Calculations on [Zn(C3H4N2)2(OH)(H2O)]+ (solvent: water) (distorted tetrahedral, singlet, ligand bound by 2 ring N, protonated at ring N ×2; ligand, in any protonation state: imidazole) with ωB97M-V/SMD//B3LYP-D4 with no outer waters yield an intrinsic atomic orbital charge on Zn of 1.53 e, a mean intrinsic atomic orbital charge per imidazole ligand of 0.12 e, an intrinsic atomic orbital charge on the water ligand of 0.06 e, an intrinsic atomic orbital charge on the hydroxide ligand of -0.83 e and an intrinsic atomic orbital charge on the most positive H of 0.436 e.